planar-constrained hexagonal h-AlN with 8.33% of the cations replaced by Ca and 8.33% by Hf (in-plane cell vectors of the wurtzite phase's (0001) plane scaled by +1% biaxial strain, one special quasi-random Al₄₀Ca₄Hf₄N₄₈ cell) was studied in r²SCAN+rVV10, where its cell volume per cation equals 20.33 Å3, its c/a ratio equals 1.387 and its mean of the two in-plane normal stresses (positive in tension) equals -21.5 GPa.

CH3 adsorbed on Mo(110) precovered with 1.1 PhMe per nm² (1.75 nm² of surface per periodic cell) was studied in r²SCAN+rVV10//rev-vdW-DF2 (remark: the same calculation in rev-vdW-DF2 missed its lab check on clean surfaces; the clean surface's cell may differ in width), where its change in adsorbate binding energy from the clean surface (positive = weakened, negative = strengthened) equals 0.03 eV.

a short-circuited Pt(111)/Hf₀.₅Zr₀.₅O₂(111)/Pt(111) capacitor with the film in the ferroelectric Pca2_1 phase (6 cation planes thick, ordered alloy, fcc Pt strained to fit the film, abrupt single-domain model, polarization counted from cubic fluorite, with 1/2 N added for each outermost cation at its top interface, polarized toward the top interface) was studied in r²SCAN+rVV10 (remark: not checked against measurements; an electrode reconstructed), where its electric field in the film perpendicular to the interfaces (positive in the polarisation direction) equals -2.0 MV/cm.

tetragonal (P42/nmc) Hf0.5Zr0.5O2 (clamped to the polar phase's (101) plane at -2% biaxial strain, in its own lowest orientation, one quasi-random Hf16Zr16O64 cell) was studied in DFT (r2SCAN) (remark: the same calculation in r2SCAN+rVV10 missed its lab check), where its ΔE relative to the polar Pca2_1 film equals 55.8 meV per formula unit.

Within LAK on r²SCAN geometries, an O atom (bonded to 1 Ga and 3 Zn; 3.42 Å from the defect) at interstitial H (charge +1; as a hydroxyl; nearest metals Zn at 2.4 Å, Zn at 2.6 Å, Ga at 2.6 Å, In at 2.8 Å and Ga at 2.8 Å) in amorphous InGaZnO_x (In/Ga/Zn molar ratio 1/1/2) (remark: such values missed their lab check; a learned potential made the glass) is found to have an oxygen-17 quadrupolar coupling C_Q of 3.48 MHz.

A substitutional Ta impurity at the Zr site adjacent to the O vacancy in m-zirconia (q = 0, S = 1/2, 4-fold coordinated O site with a mean Zr–O distance of 2.21 Å, approximate C1 symmetry) was studied in DD-PBE0 on HSE06 geometries, where its total oxygen spin population equals 0.25 electrons, its total tantalum spin population equals 0.59 electrons and its total zirconium spin population equals 0.16 electrons.

Within r²SCAN+rVV10, the reaction Ga(CH3)2* → GaCH3* + CH3* (decomposition of an adsorbed fragment; the group's CH3 moves to a surface Ga atom that is three or more bonds from its site, and its Ga atom bonds to a surface Sb atom that is two bonds from its site) at two bonded surface atoms (Ga-CH3 and Sb-Ga(CH3)2) on GaSb (110) surface, otherwise clean (cell cross-section 1.58 nm² parallel to the surface) is found to have a TS distance between the C and Ga atoms that become bonded of 2.05 Å, a TS distance between the Ga and Sb atoms that become bonded of 4.39 Å, a TS bond length of the Ga–C bond that is cleaved of 2.72 Å and a lower bound on the magnitude of the imaginary frequency at the transition state of 69 cm⁻¹.

Within RPBE//rev-vdW-DF2, the reaction CH3C(CH2)N* → CH3CN* + CH2* on Si-terminated CoSi2(111) precovered with 2.7 Co per nm² (1.12 nm² cell) is found to have a forward barrier Ea,fwd, referenced to the adsorbed reactant of 1.19 eV, an activation barrier for the back reaction starting from separately adsorbed products of 0.60 eV and a ΔEa,app (covered − clean), with gas-phase reference states of -0.24 eV.

Within optB88-vdW//rev-vdW-DF2, the reaction Ru(chd)(CO)3* + O* → Ru(chd)(CO)2* + CO2* on Ru(10-15) (chd: 1,3-cyclohexadiene) (remark: this method puts whole depositions too far uphill) is found to have a reaction energy E_rxn, non-interacting separate adsorbates of -0.31 eV.

Within optB88-vdW//rev-vdW-DF2, the reaction Ir(EtCp)(cod)* + O* → Ir(cyclo[C(CH2CH2)CHCHCHCH])(cod)* + OH* on Ir(100) (cod: 1,5-cyclooctadiene) (remark: this method puts whole depositions too far uphill; an adsorbate's ring lies on the surface, and has nearly left its metal) is found to have a reaction energy E_rxn, non-interacting separate adsorbates of -3.20 eV.

tetragonal HfO₂:Sn (P42/nmc, Sn at 6.25% of cations) (epitaxial constraint: polar phase (001), biaxial strain 0%, orientation of lowest energy for this phase, 1 SQS, Hf₃₀Sn₂O₆₄) was studied in DFT (LDA) (remark: the same calculation in r2SCAN+rVV10 missed its lab check; the tetragonal cell is distorted, and is tetragonal only on average), where its ΔE relative to the polar Pca2_1 film equals 69.2 meV per formula unit.

Solute Rh atoms in ruthenium monosilicide (RuSi) (Pm3̄m, No. 221) (Δμi ≤ 0 and vacancy E_f ≥ 0 as the only bounds on the rich limits, no limits from other compounds) was studied in PBEsol on r²SCAN geometries (remark: the same calculation in r2SCAN missed its lab check; this route is in doubt), where its Q (V_Ru mechanism, equilibrium, Ru-rich, from the most stable site) equals 5.40 eV, its activation energy for Si-vacancy-mediated diffusion at equilibrium under Ru-rich conditions, referenced to the most stable site equals 3.75 eV, its activation energy for Ru-vacancy-mediated diffusion at equilibrium under Si-rich conditions, referenced to the most stable site equals 4.48 eV and its Q (V_Si mechanism, equilibrium, Si-rich, from the most stable site) equals 6.51 eV.

A primary knock-on fluorine atom in aluminum fluoride (AlF₃) (α-AlF₃, recoil atom with 2 Al neighbours, 176 atoms, 0 K, launched along [-0.58 -0.37 0.94 1] at 82° to the nearest bonded neighbour, passing 0.9 Å from the F atom 2.8 Å along the track, one 18.8 eV trajectory) was studied in PBEsol on r²SCAN geometries (remark: not checked against measurements), where its stored energy of the relaxed damage equals 5.18 eV.

The band of the antisymmetric Mo-O stretch of O bonded to Mo (one mode per cell) at the reacting site after the step O-H* + MoO2Cl2 → O-MoO2Cl* + HCl on amorphous InGaZnO₄ surface carrying 6.9 × 10¹⁴ OH/cm² (cell covering 1.2 square nanometres) was studied in r²SCAN+rVV10 (remark: not checked against measurements; one small patch, and a learned potential made the glass; the product may have lower forms), where its IR intensity per cell from the dynamic dipole normal to the surface equals 37 km/mol.

inward diffusion of B at the ferromagnetic Ni(100) surface (1.8 B atoms/nm², from its most stable site on the surface to that up to 2.15 Å deep) was studied in RPBE on rescaled rev-vdW-DF2 geometries (remark: not checked against measurements), where its overall barrier height excluding zero-point energy equals 0.84 eV.

A substitutional Ru impurity at the Al site in alpha-alumina (charge -2, spin 1/2, about C1 symmetry, nucleus: Ru with 6 O at 2.10 to 2.30 Å, part of the defect and with the most spin) was studied in DD-PBE0 on HSE06 geometries (remark: this charge is never the stable one), where its N↑ − N↓ in the atom's Voronoi cell equals 0.820 electrons.

Within DFT (r2SCAN), the recoil ejection of N from the surface of initially bare Cu(110), then modified (added N: 1.4 per nm²) (kick along the outward normal to the N atom, which has 5 N-Cu bonds to the surface and is outermost, 0.72 nm² cell at 0 K) (remark: this method missed its lab check on differences between elements' cohesive energies) is found to have a neutral N removal energy at frozen geometry of 4.53 eV.

Within ωB97M(2) with measured sublimation enthalpies and rev-vdW-DF2's formation energy of the solid, the reaction TaH3Cp2(g) + Si2Cl6(g) + 19/6 H2(g) → TaSi2(s) + 10/3 CH3CCH(g) + 6 HCl(g) (remark: the same calculation in ωB97M-V missed its lab check) is found to have an enthalpy of reaction at 298 K of 8.18 eV.

a free-standing (110) film of 6 cation layers cut from rutile (P42/mnm) GeO2 (2×1 cell, bare, doped with 2 Y for Ge and 1 O vacancy per 36 Å² cell, dopants in the middle layers) was studied in r²SCAN on r²SCAN+rVV10 geometries (remark: not checked against measurements), where its solution energy (taking up bixbyite Y2O3 and giving off rutile GeO2) equals 1.251 eV per Y and its magnitude of the dopant-induced change in the vacuum potential step across the slab equals 0.45 eV.

Within RPBE on r²SCAN geometries, Mn migration by the vacancy mechanism in NbC (Fm-3m) (on Nb's site, paired with a vacancy of Nb) (remark: not checked against measurements; the ideal crystal is unstable in this method; activation energies built on it missed their lab check) is found to have an Em (3D) of 4.19 eV and an energy of the highest solute–vacancy exchange transition state above the lowest-energy solute–vacancy pair of 2.06 eV.

An O atom (bonded to 1 H at 1.00 Å, 1 C at 1.52 Å and 1 Si at 1.84 Å; bonded to the added H; 1.1 Å into the amorphous SiO2 from the interface) at interstitial H (charge +1; 1.3 Å into the amorphous SiO2 from the interface) in a stack of SiO2 on 4H-SiC(1-100) was studied in PBEsol ΔSCF on HSE06 geometries (remark: atoms' shifts narrowly missed their lab check; one small model of the interface), where its O 1s chemical shift relative to the same atom in the absence of the defect equals 3.07 eV, its O 1s initial-state shift referenced to the same atom without the defect equals 2.94 eV and its ΔEB^final(O 1s), screening term only, vs. the same atom without the defect equals 0.13 eV.

Within binary-encounter-Bethe (BEB) theory on G0W0 levels//ωB97X-D3(BJ), gaseous Zn(OAc)2 (name: bis(acetato)zinc) (remark: not checked against measurements) is found to have a k_ion (Maxwellian electrons, kBT = 2 eV) of 1.9e-16 m³/s, a k_ion (Maxwellian electrons, kBT = 3 eV) of 2e-15 m³/s, a k_ion (Maxwellian electrons, kBT = 5 eV) of 1.6e-14 m³/s and a k_ion (Maxwellian electrons, kBT = 10 eV) of 9.7e-14 m³/s.

a single Ti adatom on Zn(0001) was studied in r²SCAN+rVV10 (remark: this method missed its lab check on metal adatoms; functionals disagree on its spin), where its adatom adsorption energy, E_ads = E(slab+atom) − E(slab) − E(atom) equals -2.357 eV.

Within rev-vdW-DF2, the reaction Ni(PF3)4* → Ni(PF3)3* + PF3* on Ni/Si-terminated NiSi(111) precovered with 3.9 CH3 per nm² (1.54 nm² cell) (remark: the barrier may be too high, as the path starts above the reactants' lowest state) is found to have a nickel-phosphorus distance in the activated complex (bond being broken) of 2.36 Å, an absolute value of the transition-state imaginary frequency, frozen slab of 37 cm⁻¹, a q_Bader(ads) at the TS of -0.28 e and a ZPE difference between transition state and initial state of -0.04 eV.